Computed values

Q: What does HSE give for H_i near the Si3N4/GaN interfaces (polar faces of GaN) (2.5 Å inside GaN from interface 2, where its N face (000-1) meets Si3N4, charge +1 geometry bonded to 1 N, charge -1 geometry bonded to 2 Ga) (remark: one site in one model; a metastable level; the H stays a proton, with its electrons on the stack's own atoms; this method missed its lab check)?
A: The trap energy ET − EV for the 0/-1 transition, with respect to the GaN valence band is 2.80 eV, the trap depth below the GaN conduction band edge, 0/-1 transition is 0.41 eV, the 0/-1 trap level above the valence band edge of amorphous Si3N4 is 2.53 eV and the conduction band minimum of amorphous Si3N4 minus the (0/-1) charge transition level is 1.91 eV.

Task: estimate the TASK result for an N vacancy near the interface of Al2SiO5 on GaN(0001) (1.5 Å into the GaN from interface 1, the Ga face, (0001), of GaN against Al2SiO5) (remark: one site in one model; one charge is only metastable; the same calculation in HSE06 missed its lab check).
Answer: trap energy ET − EV for the -1/-2 transition, with respect to the GaN valence band 4.16 eV and trap energy ET − EV for the -2/-3 transition, with respect to the GaN valence band 3.96 eV

Task: estimate the HSE result for an N vacancy near the interface of SiO2 on the polar faces of GaN (5.9 Å into the GaN from interface 2, the N face, (000-1), of GaN against SiO2) (remark: one site in one model; this method missed its lab check).
Answer: trap energy ET − EV for the +1/0 transition, with respect to the GaN valence band 3.03 eV and trap energy ET − EV for the 0/-1 transition, with respect to the GaN valence band 3.11 eV

Task: estimate the TASK result for an O vacancy with added 2 H near the interface of Al2O3 on GaN(0001) (2.7 Å into the amorphous Al2O3 from interface 1, the Ga face, (0001), of GaN against Al2O3) (remark: one site in one model; a metastable level in HSE06; the passivant doesn't stay bonded at the defect; includes a wider rearrangement of the stack; the defect moves or rebonds away from this site; the same calculation in HSE06 missed its lab check).
Answer: trap energy ET − EV for the +4/+3 transition, with respect to the GaN valence band 2.15 eV